Q: What does DD-RSH-CAM give for a Nb dopant on a Zn site in cubic ordered ZnSe0.25S0.75 (space group P-43m) (ordered alloy)?
A: The distance between Nb and its nearest neighbor S in the +3 charge state is 2.28 Å, the distance of the Nb atom from the lattice site, charge +3 is 0.01 Å, the distance between Nb and its nearest neighbor S in the +2 charge state is 2.33 Å, the distance of the Nb atom from the lattice site, charge +2 is 0.05 Å, the distance between Nb and its nearest neighbor S in the +1 charge state is 2.42 Å and the distance of the Nb atom from the lattice site, charge +1 is 0.05 Å.